- Ti6SiSb2 (space group P-62m): r2SCAN meta-GGA wavelength (dip in reflectance) 480 nm, reflectance (dip in reflectance) 42 %
- Ag2BrF2 (space group Immm): r2SCAN meta-GGA electrons per atom (filled shells, Ag 4d) 9.7, band centre from the Fermi level (filled shells, Ag 4d) -2.34 eV, electrons per atom (filled shells, Br 4p) 5.3, band centre from the Fermi level (filled shells, Br 4p) -3.30 eV, electrons per atom (filled shells, F 2p) 5.7, band centre from the Fermi level (filled shells, F 2p) -3.57 eV
- FeCo4 (space group R-3m): r2SCAN meta-GGA mean Bader charge (Fe) 0.26 e, mean Bader charge (Co) -0.07 e
- La3Mg2Au3In (space group Amm2): r2SCAN meta-GGA quadrupole coupling size (In) 117 MHz, highest NQR line (In) 19.5 MHz